First-principles data

Q: What does GW (G₀W₀@HSE06) give for Mg2Cd2S2TeSe in Pm?
A: The calculated bandgap is 2.81 eV.

Task: estimate the HSE12+SOC result for the (010) surface of InAlTe3 in P21/c (8.1 Å film).
Answer: calculated bandgap 2.05 eV

Task: estimate the HISS+SOC result for the (010) surface of cesium tin fluoride in Pnma (film thickness 9.0 Å).
Answer: calculated bandgap 5.28 eV

Task: estimate the PBEsol result for the (001) surface of U2RuC2 in I4/mmm (film thickness 12.3 Å).
Answer: calculated bandgap 0.00 eV

Q: What does HSE06 give for the (100) surface of LaIr2GeP in P4/nmm (film thickness 6.2 Å)?
A: The calculated bandgap is 0.00 eV.

Task: estimate the r2SCAN result for the (010) surface of CuInS2 in Pna21 (15.5 Å film).
Answer: calculated bandgap 0.74 eV
In experiments on bulk CuInS2 (I-42d), the band gap is 1.53 eV (bulk).

Q: What does PBEsol give for Be2HgZnSe4 in Cm?
A: The calculated bandgap is 1.06 eV.

Task: estimate the mBEEF result for a (11-20)-cut slab of SrAlSiH (around 8 angstroms thick, outermost hydrogen swapped out for bromine).
Answer: calculated bandgap 1.02 eV

Task: estimate the r2SCAN+rVV10 result for the (100) surface of MnPt7Si2 in I4/mmm (film thickness 5.9 Å) (remark: not the ground state).
Answer: calculated bandgap 0.00 eV

Task: estimate the r2SCAN result for the (010) surface of InAl3P4 in Cm (film thickness 5.9 Å).
Answer: calculated bandgap 1.59 eV

Task: estimate the HSE06 result for the (001) surface of Pd5AuAl6 in P2/m (film thickness 6.5 Å).
Answer: calculated bandgap 0.00 eV

Task: estimate the LDA result for the (11-20) surface of Hf2CSi in P63/mmc (6.5 Å film).
Answer: calculated bandgap 0.00 eV